Calculated properties

Within r2SCAN meta-GGA, neutral v_{Rb} in monoclinic ordered Rb0.5K1.5AuP (#6) (32-atom supercell) is found to have a mean outward shift of the defect site's first shell of neighbours of -0.102 Å and a largest shift of a host atom of 0.631 Å.
Within DFT (PBEsol), tetragonal yttrium cobalt silicide (YCo2Si2) (#139) is found to have a theoretical band gap of 0.00 eV.
Cd_{Al} in G-phase MnAl12 (1-in-24 replacement) was studied in r2SCAN meta-GGA, where its substitution energy equals 0.78 eV.
Within r2SCAN meta-GGA, the (110) surface of Na5Cl4Br (C2/m) (3.8 Å film) is found to have a surface energy of 0.39 J/m2.
rhombohedral Y2GeCl2 (#166) was studied in vdW-DF (remark: doubtful: the gap is so narrow that the bands may be inverted), where its hole mass (harmonic mean over directions) equals 0.563 m_e.
Ru_{Fe} (site 2 of 3) in orthorhombic iron cobalt nickel boride (Fe4Co3NiB4) (#38) (1-in-12 replacement) was studied in DFT (PBEsol), where its density of states within about 0.4 eV of the Fermi level equals 0.933 states/eV per atom, its spin polarisation near the Fermi level equals -27.46 %, its net spin moment of the cell equals 26.19 μB and its largest spin moment on one atom equals 1.723 μB.
Within r2SCAN meta-GGA, Ag substituting for In in CdIn2O4 (I41/amd) (1 in 8) is found to have a lattice constant a of 6.521 Å, a lattice constant c of 9.214 Å, a mean distance from the doped site to its 6 nearest neighbours of 2.208 Å and a change in volume per atom of -0.167 %.
Within vdW-DF3-opt2, tetragonal Nb-Ni-Pt compound Nb4NiPt (#99) is found to have a volume of 16.2 Å³/atom.
Within HSE06 hybrid DFT, the (101) surface of Fe3B2 (P4/mbm) (3.8 Å film) is found to have a density of states within about 0.2 eV of the Fermi level of 0.218 states/eV per atom, a spin polarisation near the Fermi level of 9.85 % and a largest spin moment on one atom of 2.930 μB.
Within HSE12, a sheet of In2Te3 (indium(III) telluride) is found to have a theoretical widest gap near the Fermi level of 1.716 eV and a theoretical gap between filled and empty levels of 1.716 eV.
The (100) facet of monoclinic yttrium indium selenide (YInSe3) (#11) (t_film = 7.0 Å) was studied in HSE06 hybrid DFT, where its theoretical band gap equals 2.79 eV.
Within r2SCAN+SOC, tetragonal Ru-Ir compound RuIr4 (#87) is found to have a density of states within about 0.2 eV of the Fermi level of 0.856 states/eV per atom.
Within HSE06 hybrid DFT, a rhombohedral Ba2Pt6SiAs(11-20) slab (#166) (t_film = 10.0 Å) is found to have a density of states within about 0.2 eV of the Fermi level of 0.264 states/eV per atom.
Within PBEsol+DMFT, Mo_{Pt} in tetragonal platinum(II) sulfide (25% Mo substitution) (remark: doubtful: the cells may differ in a second way, such as a distortion that only some of them made, so their differences needn't come from the stated change) is found to have a largest lasting moment of a d shell in the paramagnet of 1.025 μB and a largest instantaneous moment of a d shell of 2.014 μB.
Within DFT (PBEsol), N substituting for O (site 3 of 3) in BaI2O6 (C2/c) (1 in 24) (remark: doubtful) is found to have a theoretical widest gap near the Fermi level of 2.026 eV.
Au substituting for Ni in NiCo2O4 (I41/amd) (1 in 4) was studied in DFT-LDA, where its density of states within about 0.4 eV of the Fermi level equals 0.728 states/eV per atom, its spin polarisation near the Fermi level equals -38.41 %, its net spin moment of the cell equals 7.166 μB and its largest spin moment on one atom equals 1.190 μB.
hexagonal LuTeH (#187) was studied in DFT (PBEsol), where its elastic Debye temperature equals 323.6 K.
Within DFT (PBEsol), Zr8Cu (I4/mmm) is found to have a lowest optical phonon at the zone centre (negative if imaginary) of 48.09 cm⁻¹.
Within DFT-LDA, the (110) facet of tetragonal MoP (molybdenum phosphide) (#109) (t_film = 7.9 Å) is found to have a density of states within about 0.2 eV of the Fermi level of 0.848 states/eV per atom.
Within DFT (PBEsol), neutral v_{O} (site 1 of 3) in orthorhombic ordered Mg0.75Zn0.25O (#44) (32-atom cell, μi = μi(pure element)) is found to have a defect formation energy of 5.02 eV.
Na_{Ti} in alpha-TiAu (1-in-16 replacement) was studied in optB88-vdW, where its density of states within about 0.4 eV of the Fermi level equals 0.750 states/eV per atom.
Within WC, Ti2Pt2GaSb (I-42d) is found to have a hole mass (harmonic mean over directions) of 0.865 m_e.
Within HISS+SOC, a tetragonal ordered In0.2Al0.8Sb(100) slab (#119) (t_film = 8.8 Å) is found to have a theoretical band gap of 1.36 eV.
Within HISS, a sheet of CeH2P2O6 is found to have a theoretical widest gap near the Fermi level of 4.311 eV and a theoretical gap between filled and empty levels of 4.311 eV.